## monoclinic HfO<sub>2</sub> (P2<sub>1</sub>/c), nearest-neighbor Si<sub>Hf</sub>–Cu<sub>i</sub> pair, charge state +3
r2SCAN results
remark: such values missed their lab check
initial-state O 1s binding-energy shift from the perfect crystal (one atom 2.9 Å from the defect's centre, the higher in value of 2 sorts there): 1.98 eV
initial-state O 1s binding-energy shift from the perfect crystal (one atom 3.7 Å from the defect's centre): 0.67 eV

## α-quartz SiO<sub>2</sub> (P3<sub>2</sub>21), nearest-neighbor Sn<sub>Si</sub>–V<sub>Si</sub> pair, total magnetization (μB): 0 for q = -2, 1 for q = -3
HISS results
remark: the same atoms are lower as another defect; a lower electronic state was found; it has rearranged away from the named sites; one charge is never the lowest (negative U); an unsure charge correction; one vibration describes it poorly; from an extrapolated curve; such values missed their lab check
Huang Rhys factor (charge -3, from the geometry of charge -2): 52

## wurtzite AlN (P63mc), Si on Al's site next to a vacancy of N, charge -3, spin 1/2, about Cs symmetry, nucleus: Al with 3 N at 1.91 to 1.93 Å and 1 Si at 2.33 Å, 2.33 Å from the atom with the most spin, mean of 2 alike
HSE06 results
remark: the isotropic part lacks core polarization
isotropic ²⁷Al hyperfine coupling a: 90.5 MHz
axial ²⁷Al hyperfine coupling b (A∥ = a + 2b): 8.88 MHz

## one Sr atom on free-standing single-layer 1T-PtSe<sub>2</sub> with one Pt atom removed, adsorbed from above, 47-atom sheet supercell
HSE06+rVV10 on r²SCAN+rVV10 geometries results
highest filled level relative to the vacuum (on the atom's side): -4.88 eV
lowest empty level relative to the vacuum (on the atom's side): -3.69 eV

## bare monoclinic ZrO2(-111), C atom (bonded to 3 H and N, and to Zr of the surface) of intact adsorbed HfCp(NMe2)3, coverage 0.75 per nm²
HSE06 ΔSCF on r²SCAN+rVV10 geometries results
remark: not checked against measurements
core-level C 1s binding-energy shift (relative to C bonded to 3 H and N in gaseous HfCp(NMe2)3): 0.02 eV

## Cu (Fm-3m), Mg-Mg pair (Mg on Cu's site), supercell with 108 lattice sites
RPBE on rescaled r²SCAN geometries results
remark: not checked against measurements; only an order of magnitude, with no vibrational entropy
log10 of the equilibrium pairing constant (the pairs' concentration over the product of the lone atoms', all per host atom, in dilute solution at 100 °C): 1.3
log10 of the equilibrium pairing constant (the pairs' concentration over the product of the lone atoms', all per host atom, in dilute solution at 400 °C): 1.3

## β-Ga<sub>2</sub>O<sub>3</sub>, nearest-neighbor Be<sub>Ga</sub>–In<sub>Ga</sub> pair, charge -1, on the Ga site with 4 O at 1.84 to 1.87 Å and the Ga site with 6 O at 1.94 to 2.07 Å, atom: O with 1 Be at 1.65 Å, 1 Ga at 1.91 Å and 1 In at 2.08 Å, 1.7 Å from the defect
HSE06 ΔSCF on r²SCAN geometries results
remark: such values missed their lab check
core-level O 1s binding-energy shift (relative to the same site in the perfect crystal): -1.15 eV
core-level O 1s binding-energy shift (relative to the mean over O's sites in the perfect crystal): -1.38 eV

## V_O + N near the HfO<sub>2</sub>/GaN(0001) interface, a-HfO<sub>2</sub>/GaN(0001) Ga-face, interface 1, 0.8 Å into the a-HfO<sub>2</sub>
r2SCAN results
remark: one site in one model; includes a wider rearrangement of the stack; a lower structure may be missing; not checked against measurements
passivation reaction energy (negative if exothermic) exchanging atoms with N2 molecules (Fermi level at mid-gap of GaN): -0.50 eV
passivation reaction energy (negative if exothermic) from NH3, releasing 3/2 H2 (Fermi level at mid-gap of GaN): 0.49 eV

## amorphous In-Ga-Zn oxide (In:Ga:Zn = 10:1:1), In atom (with a share of the trapped electrons; neighbours O at 2.20, 2.29, 2.30, 2.37 and 2.38 Å; nearest metal Ga at 2.80 Å; 2.0 Å from the defect) at an O vacancy with one H 3.3 Å away (charge -1; as H on metal; the missing O was bonded to 2 Ga and 1 Zn; the metals nearest to the vacant site are Ga at 1.6 Å, In at 2.0 Å, Ga at 2.2 Å, Zn at 3.3 Å and In at 3.7 Å)
LAK ΔSCF on r²SCAN geometries results
remark: not checked against measurements; a learned potential made the glass; it may ionize in a larger cell; metals trap two of the electrons, and in HSE06 such forms are almost never as stable as charge +1; includes a lasting rearrangement of the glass; without the cell's charged background, about 0.2 eV higher per unit of positive charge
core-level In 3d binding-energy shift (relative to its element's mean in the defect-free film): -0.19 eV

## non-crystalline Ga-Zn oxide of metal composition Ga:Zn = 2:1, Ga atom (bonded to 4 O at 1.78 to 1.92 Å), sample 6, generated by quenching, no defect introduced
HSE06 on r²SCAN geometries results
remark: such values missed their lab check; a learned potential made the glass
quadrupole coupling C_Q of ⁷¹Ga: -31.2 MHz

## wurtzite GaN (P6<sub>3</sub>mc), nearest-neighbor Ge<sub>Ga</sub>–V<sub>Ga</sub> pair, total magnetization (μB): 1 for q = -1, 0 for q = -2
HISS results
remark: from an extrapolated curve; such barriers missed their lab check, and real ones can be far lower
classical capture barrier from the configuration-coordinate curves (hole capture at charge -2): 1.06 eV

## H-passivated 4H-SiC(000-1), one H on each outermost C, after 6.1 HCl per nm² have been taken up, lateral cell area of 0.98 nm²
r²SCAN+rVV10 results
remark: a rebuilt layer, which a real surface needn't reach; on the hexagonally stacked one of this polytype's two terraces
mean Bader charge (added H bonded to 1 C): 0.00 e
mean H-C bond length (added H bonded to 1 C): 1.084 Å

## C diffusion along the coincidence interface of Ir(111) with Si-terminated 3C-SiC(111), matched at 4:3 surface cells, rotated by 30°, SiC strained by 1.9% and 1.9%
PBEsol results
remark: the same calculation in r2SCAN missed its lab check; an idealized interface
migration barrier of the interstitial C (along [-101]): 1.42 eV
migration barrier of the interstitial C (along [1-21]): 1.42 eV

## Ge(100)-(2×1) with the dangling bond of every dimer atom saturated by one Cl, Hf atom (in C8H24HfN4; bonded to 4 N, and to Cl of the surface) of reacted Hf(NMe2)4 (turned into C8H24ClHfN4 (with Cl from the slab, on Ge)), surface coverage 0.78 nm⁻²
PBEsol ΔSCF on r²SCAN+rVV10 geometries results
remark: not checked against measurements; other products may be lower; less sure for a transition metal in a compound
core-level Hf 4f7/2 binding-energy shift (relative to Hf bonded to 4 N in gaseous Hf(NMe2)4): 0.42 eV

## Al3 Ir1 (P6<sub>3</sub>/mmc), free-standing 1.94 nm thick (10-10) film, 16 atomic layers, Al-terminated on both sides, T = 300 K, transport along [0001]
PBEsol + non-self-consistent spin-orbit coupling on rescaled r²SCAN geometries results
remark: not checked against measurements; partly reconstructed from the ideal cut
ballistic conductance per width: 4.12 G₀/nm
ballistic conductance per cross-sectional area: 0.164 ×10¹⁵ S/m²
ratio to the bulk's ballistic conductance per area: 0.434
ratio to the bulk's conductivity (at the same constant relaxation time): 0.288

## clean Si(001)-(2×1), reaction GeH3Cl(g) → GeH3* + Cl* (dissociative adsorption; the two halves go to facing atoms of two dimer rows) at whichever two nearby dimer atoms give the lowest path (bare Si and bare Si), 2.36 nm² slab cell
transition-state theory on r²SCAN+rVV10 results
remark: this method missed its lab check on barriers; a state with two lone dangling bonds may have a lower, spin-polarized form; the saddle may be that of another motion
log10 of the rate constant of crossing the barrier in s⁻¹ (from the adsorbed state, 400 °C): 11.2
log10 of the rate constant of crossing the barrier in s⁻¹ (from the adsorbed state, 600 °C): 11.4
log10 of the rate constant of crossing the barrier in s⁻¹ (from the adsorbed state, 800 °C): 11.5
log10 of the rate constant of crossing the barrier in s⁻¹ (from the adsorbed state, 1000 °C): 11.6